CrWTa2P4 in No. 156; SevenNet-l3i5 (machine-learned potential); enthalpy of formation -0.71 eV per atom
NbSeTe in No. 186; TPSS (remark: doubtful: it includes the strain energy of another functional's geometry); enthalpy of formation -0.65 eV per atom
β-tin nitride, P63/m starting geometry; vdW-DF2 (remark: doubtful: it includes the strain energy of another functional's geometry); enthalpy of formation 0.45 eV per atom
Sb2AlAs3 in No. 156; PBE+D3 (remark: doubtful: it relaxed to a cell whose proportions differ from the given one's by over 8%); enthalpy of formation 0.02 eV per atom
BiIn3Ni8 in No. 187; PBEsol (remark: doubtful: it includes the strain energy of another functional's geometry); enthalpy of formation 0.01 eV per atom
RbAsTe2 in No. 127; PBEsol; enthalpy of formation -0.22 eV per atom
ZnSn3 in P63/mmc; LDA; enthalpy of formation 0.15 eV per atom
Li5In3O4 in No. 12; MACE-MPA-0 (machine-learned potential) (remark: doubtful: it relaxed to a cell whose proportions differ from the given one's by over 8%); enthalpy of formation -1.27 eV per atom
HfSi5C6 in No. 156; PET-OMAD-S+D3(BJ) (machine-learned potential); enthalpy of formation -0.18 eV per atom
GeYSbS4 in No. 119; PET-OMAD-S (machine-learned potential); enthalpy of formation -0.86 eV per atom
Al2InAs3 in No. 21; LDA (remark: doubtful: it includes the strain energy of another functional's geometry); enthalpy of formation -0.37 eV per atom
InAuTe2 in No. 156; LDA; enthalpy of formation -0.13 eV per atom
Si2CO6 in No. 5; LDA; enthalpy of formation -2.39 eV per atom
Ti3C2Sn MAX phase in No. 194; PBEsol; enthalpy of formation -0.89 eV per atom
ZrPb3O5 in No. 140; WC (remark: doubtful: it includes the strain energy of another functional's geometry); enthalpy of formation -1.75 eV per atom
GaNaS2 in No. 187; PBE+D3(BJ); enthalpy of formation -0.29 eV per atom
Al2PAs in No. 160; PET-OMAD-S (machine-learned potential); enthalpy of formation -0.49 eV per atom
PdVGe in No. 129; rSCAN (remark: doubtful: it includes the strain energy of another functional's geometry); enthalpy of formation -0.27 eV per atom
Bi8S9 in No. 166; rVV10; enthalpy of formation -0.43 eV per atom
SnZrBa2O6 in No. 123; SevenNet-l3i5 (machine-learned potential); enthalpy of formation -2.73 eV per atom
SiGe5C2 in P3m1; vdW-DF; enthalpy of formation 0.47 eV per atom
In2GeSiO7 in Cm; PBE; enthalpy of formation -1.82 eV per atom
Hf3W3Ga2 in R32; PBE; enthalpy of formation 0.04 eV per atom
Co4GeSi in No. 187; r²SCAN+rVV10 (remark: doubtful: it includes the strain energy of another functional's geometry); enthalpy of formation -0.05 eV per atom